DFT results

Crystal; Symmetry; Case; Theory; Remark; ⁶⁹Ga principal hyperfine coupling constant (smallest in magnitude) [MHz]; ⁶⁹Ga A-tensor eigenvalue of intermediate magnitude [MHz]; Principal value of A(⁶⁹Ga) with the greatest magnitude [MHz]
cubic GaAs; -; pair made of magnesium substituting for gallium and a vacancy on the arsenic sublattice, charge +1, spin 1/2, about C3v symmetry, nucleus: Ga with 3 As at 2.42 to 2.43 Å, with the most spin, mean of 3 alike; HSE06; "this charge is never the stable one; not fully relaxed; the isotropic part lacks core polarization"; 35.3; 35.6; 124
wurtzite GaN; P63mc, No. 186; pair made of arsenic substituting for nitrogen and iron substituting for gallium, charge +2, spin 5/2, about Cs symmetry, nucleus: Ga with 4 N at 1.91 to 1.98 Å, 2.78 Å from the atom with the most spin; HSE06; "a state with opposed spins is lower; not HSE06's ground state; the isotropic part lacks core polarization"; 3.41; 3.86; 5.42
zinc-blende GaP; -; pair made of cadmium substituting for gallium and hydrogen at an interstitial site, charge -1, spin 1/2, about C3v symmetry, nucleus: Ga with 4 P at 2.36 to 2.37 Å, 2.97 Å from the atom with the most spin, mean of 3 alike; HSE06; "this charge is never the stable one; the isotropic part lacks core polarization"; 33.0; 33.5; 34.0
β-Ga2O3; C2/m; Mg on Ga's site next to N on O's site, charge +3, spin 1/2, on the O site with 3 Ga at a mean 1.91 Å and the Ga site with 6 O at a mean 2.00 Å, about C1 symmetry, nucleus: Ga with 6 O at 1.89 to 2.25 Å, 3.01 Å from the atom with the most spin; HSE06; the isotropic part lacks core polarization; 6.45; 6.48; 9.48